First-principles data

hexagonal Ag₆Ba₂La (101̄0) surface [P6/mmm, No. 191], thickness t = 14.4 Å / HSE12s / theoretical band gap 0.00 eV
TiTaSb [I4/mmm], (001) surface, 7.1 Å film / r2SCAN / theoretical band gap 0.00 eV